Calculated properties

Task: estimate the TASK result for an Al vacancy near the interface of pseudomorphic Al0.25Ga0.75N on GaN(0001) (6.1 Å into the Al0.25Ga0.75N from interface 2, the N face, (000-1), of GaN against Al0.25Ga0.75N, at a site bonded to 4 N) (remark: one site in one model; the defect moves or rebonds away from this site; a broken-symmetry spin state; the same calculation in HSE06 missed its lab check).
Answer: effective electron correlation energy, U_eff, of the defect in charge state +2 -0.91 eV and effective electron correlation energy, U_eff, of the defect in charge state +1 0.30 eV

Task: estimate the LAK with a full core hole on r2SCAN geometries result for an O atom (neighbours Ga at 1.87 Å (which has 4 O), Zn at 2.00 Å (4 O), Zn at 2.07 Å (4 O), Zn at 2.15 Å (4 O); 3.15 Å from the defect) at an O vacancy (charge +2; the missing O was bonded to 1 In, 1 Ga and 2 Zn; nearest metals Zn at 2.6 Å, In at 2.6 Å, Ga at 2.7 Å, Zn at 2.8 Å and Ga at 3.2 Å) in amorphous oxide with a metal composition of In:Ga:Zn = 1:1:4 (1 eV broadening, energies calibrated against the measured ZnO peak) (remark: not checked against measurements; a learned potential made the glass).
Answer: oxygen K-edge photoabsorption cross section at peak 1 of 3 1.21 Mb, σ_abs at O K-edge peak 2 of 3 0.95 Mb and O K-edge absorption cross section at the 3rd of 3 peaks 0.42 Mb

Q: What does r2SCAN on r2SCAN+rVV10 geometries give for an antipolar Pbca HfO₂ (001) slab in vacuum (5 cation layers) (orientation given in the axes of a 10.0 × 5.2 × 5.0 Å cell, both faces clean) (remark: not checked against measurements; it may have no barrier to the lower form; only metastable)?
A: The surface formation energy (mean of both faces) is 1.93 J/m2, the ΔE vs. bulk monoclinic (P21/c) is 670.5 meV per cation and the magnitude of the vacuum-level offset between the two faces is 0.00 eV.

Task: estimate the result of a mean-field microkinetic model on rev-vdW-DF2 (worse than guessing on published processes) for ZrF₄/SiH₄/H₂ thermal ALD of ZrSi₂ on the Si-terminated ZrSi₂(021) surface (axes c < a < b) (doses: 10 Pa for 2 s then 100 Pa for 10 s then 100 Pa for 10 s, with 5 s purges) (remark: this model missed its lab check; some by-products' volatility is assumed; rests on which adsorbates are assumed to crowd each other).
Answer: T_low of the atomic layer deposition window, scanned from 50 to 400 °C 325 °C and upper temperature limit of the ALD window (scanned from 50 to 400 °C) 400 °C

Task: estimate the hybrid DFT (HSE06) result for V_Ga close to the coherent In₀.₅Ga₀.₅As/InP(001) heterointerface, In₀.₅Ga₀.₅As strained to InP (in In₀.₅Ga₀.₅As, 5.2 Å from interface 1, bonded to 4 As atoms) (remark: one site in one model; one charge is only metastable; the defect moves or rebonds away from this site; not converged with the cell's size; this method missed its lab check; includes rebonding).
Answer: position of the vertical +2 → +1 level above the top of the valence band of In₀.₅Ga₀.₅As 0.06 eV, reorganisation energy released in charge state +1 after vertical charge transition from +2 0.57 eV and configuration-coordinate difference ΔQ between the +2 and +1 charge states 33.1 amu^½ Å

Task: estimate the PBEsol ΔSCF on r2SCAN+rVV10 geometries result for a Ta atom (bonded to 5 Cl, and to 2 N of the surface) of intact adsorbed TaCl5 on pristine GaN(101̄0) (surface coverage 1.01 nm⁻²) (remark: not checked against measurements; partly dissociated, with a bond stretched by over 18%; less sure, as electrons probably drifted into a level that the hole pulls down; less sure for a transition metal in a compound).
Answer: Ta 4f7/2 XPS peak shift in binding energy, referenced to Ta with 5 bonded Cl neighbours in TaCl₅ vapour -2.39 eV

Task: estimate the rev-vdW-DF2 result for an ordered monolayer of the amine C12H27N (R-NH2 → RNH2*, R = dodecyl) on clean AlN(101̄0) (surface density 4.32 molecules per nm², 2 in each cell) (remark: not checked against measurements; protons moved, so the layer isn't quite the equation's product).
Answer: ΔE_rxn per molecule (vs uncoated surface + gas, negative if favourable) -3.29 eV and monolayer formation energy per unit area from the uncoated surface and the gas (negative if favourable) -14.2 eV/nm²

Q: What does ωB97M(2) with measured sublimation enthalpies and rev-vdW-DF2's formation energy of the solid give for the reaction MoI₄(gas) + 6 Si₂Cl₆(gas) ⟶ MoSi₂(solid) + 6 SiCl₄(gas) + 4 SiCl₃I(gas) (remark: the same calculation in ωB97M-V missed its lab check)?
A: The ΔHr at 298 K is -4.66 eV.

Q: What does transition-state theory with Eckart tunneling on PBE0-D3(BJ)//ωB97X-D3(BJ) give for the gas-phase ligand exchange In(CH3)3 + Si(CH3)3(N(CH3)2) → In(N(CH3)2)(CH3)2 + Si(CH3)4 (remark: not checked against measurements)?
A: The log10 k at 100 °C (high-pressure limit, k in cm³ molecule⁻¹ s⁻¹) is -35.6, the log10 k at 200 °C (high-pressure limit, k in cm³ molecule⁻¹ s⁻¹) is -31.9, the log10 k at 300 °C (high-pressure limit, k in cm³ molecule⁻¹ s⁻¹) is -29.4 and the log10 k at 400 °C (high-pressure limit, k in cm³ molecule⁻¹ s⁻¹) is -27.6.

Q: What does LAK on r2SCAN geometries give for a Ga atom (bonded to 5 O; to 4 O without the defect; 3.35 Å from the defect) at interstitial H (charge -1; as H on metal; nearest metals In at 1.8 Å, Ga at 2.2 Å, Ga at 2.5 Å, Ga at 2.7 Å and In at 2.8 Å) in amorphous oxide with a metal composition of In:Ga:Zn = 1:4:1 (remark: such values missed their lab check; a learned potential made the glass; usually not the lowest form at this charge; includes a lasting rearrangement of the glass)?
A: The quadrupole interaction constant C_Q of the ⁷¹Ga nucleus is 15.9 MHz.

Task: estimate the PBEsol on r2SCAN geometries result for a substitutional In impurity at the Si site in TiSi (space group No. 62) (chemical potentials bounded by the elemental phases or spontaneous vacancy formation, competing compounds not considered) (remark: not checked against measurements).
Answer: In impurity formation energy in the Ti-rich limit, referenced to bulk In 0.67 eV and In impurity formation energy in the Si-rich limit, referenced to bulk In 2.38 eV

Q: What does r2SCAN on r2SCAN+rVV10 geometries give for a C atom (in C6H18N3Zr; bonded to 3 H and N; one of 6 alike) of the adsorbed product of the step O-H* + Zr(NMe2)4 → O-Zr(NMe2)3* + HNMe2 on Ge(100)-(2×1), with one OH and one H on each dimer, and every OH on the same side of the row (coverage 0.78 per nm²) (remark: the product may have lower forms)?
A: The Bader charge on C in the ground state is 0.35 e, the final-state Bader charge of C, including the core-hole charge is -0.76 e, the adsorbate's uptake of Bader electrons in response to core ionisation (overstates the charge transfer) is 0.12 and the range (max − min) of C 1s shifts over like atoms in the initial-state approximation is 0.40 eV.